Calculated properties

CsRb2MnO4 (No. 121) (1 GPa) was studied in hybrid DFT (HSE06), where its net magnetization equals 0.25 μB per atom.
Dy2Si2O7 (C2/m) was studied in HSE12, where its net magnetization equals 0.91 μB per atom.
Within DFT-PBEsol, cubic Laves phase YCo2 (ε_biax = +1.6% in the (111) plane, all other strains zero) is found to have a net magnetization of 0.60 μB per atom. In the lab, unstrained YCo2 (amorphous) shows a saturation moment per atom of 1.07 μB (approximate, moment per Co atom).
Within DFT (r2SCAN), La2ScFeO6 (P-6m2) is found to have a net magnetization of 0.50 μB per atom.
Sc3CoAg2 (P4/mmm) (+1.5% biaxial strain in the (001) plane) was studied in PBEsol+SOC, where its net magnetization equals 0.08 μB per atom.
CmSe2 (No. 225) was studied in HSE03, where its net magnetization equals 2.03 μB per atom.
Within BEEF-vdW, Hf2ZrMoSe8 (No. 12) is found to have a net magnetization of 0.13 μB per atom.
Within rSCAN, CdRhCo2C (No. 123) is found to have a net magnetization of 0.55 μB per atom.
CsEuTe2 (P63/mmc) (+2.4% uniaxial strain along [0001], other dimensions held) was studied in PBEsol+SOC, where its net magnetization equals 1.55 μB per atom.
Within BEEF-vdW, Li3CuCl6 (No. 146) is found to have a net magnetization of 0.20 μB per atom.
MnIr3Al2 (No. 164) (20 GPa) was studied in DFT (LDA), where its net magnetization equals 0.67 μB per atom.
manganese aluminum (MnAl) (No. 221) (under uniaxial strain of +1.5% in the [111] direction) was studied in WC, where its net magnetization equals 0.94 μB per atom.
Within DFT (LDA), neptunium disilicide (NpSi2) (No. 15) (biaxial ε_∥ = +3%, (001) plane) is found to have a net magnetization of 0.00 μB per atom.
Within DFT-PBEsol, RuTi2O6 (No. 149) is found to have a net magnetization of 0.21 μB per atom.
Within optPBE-vdW, Na2VS2F (No. 12) (under +2.25% shear between [010] and [100]) is found to have a net magnetization of 0.00 μB per atom.
Within DFT (r2SCAN), dibarium ferrite (Ba2Fe2O5) (No. 123) (+−+− spin arrangement) is found to have a net magnetization of 0.00 μB per atom.
Within hybrid DFT (HSE06), Mn3Se4 (No. 176) is found to have a net magnetization of 1.81 μB per atom.
Within SCAN+rVV10, Cs2LiRuC6N6 (No. 225) is found to have a net magnetization of 0.06 μB per atom.
Within DFT-PBEsol, FePtPd2 (No. 156) (↑↑↓↓) is found to have a net magnetization of 0.00 μB per atom.
Within DFT (LDA), Co2PdCu2 (No. 12) (120° spin-spiral state) is found to have a net magnetization of 0.00 μB per atom.
PuIn2 (Cmmm) (+0.75% biaxial strain in the (100) plane) was studied in HSEsol (remark: not the ground state), where its net magnetization equals 0.00 μB per atom.
YFeCd5 (P4/mmm) (+1.6% biaxial strain in the (110) plane, other dimensions held) was studied in DFT-PBEsol (remark: not the ground state), where its net magnetization equals 0.00 μB per atom.
K2MnCl4Br2 (No. 139) (+2.4% strain along the [001] axis, no transverse cell relaxation) was studied in DFT (LDA), where its net magnetization equals 0.33 μB per atom.
Within DFT (LDA), TaMnRhPt (No. 47) (120° spin-spiral state) is found to have a net magnetization of 0.00 μB per atom.
spinel nickel germanate (under uniaxial strain of -1.5% in the [110] direction) was studied in DFT (r2SCAN), where its net magnetization equals 0.57 μB per atom.
Y2CoIr2Au (C2/m) was studied in DFT-PBEsol, where its net magnetization equals 0.25 μB per atom.
Sr2CrF6 (Cmce) was studied in DFT-PBEsol, where its net magnetization equals 0.44 μB per atom.
Within hybrid DFT (HSE06), FeVAs2O8F2 (P-1) is found to have a net magnetization of 0.36 μB per atom.
Ba2MoWO6 (Fm-3m) was studied in DFT-PBEsol, where its net magnetization equals 0.05 μB per atom.
Fe6GaTl (No. 123) (biaxial ε_∥ = +1.5%, (001) plane) was studied in hybrid DFT (HSE06), where its net magnetization equals 2.08 μB per atom.
cesium vanadium trichloride (CsVCl3) (No. 194) (biaxial ε_∥ = +1%, (0001) plane) was studied in N12 (remark: doubtful: the run may have ended in a false, metastable or unconverged electronic or spin state), where its net magnetization equals 0.45 μB per atom.
CrZr2NbN4 (No. 119) was studied in DFT-PBEsol, where its net magnetization equals 0.36 μB per atom.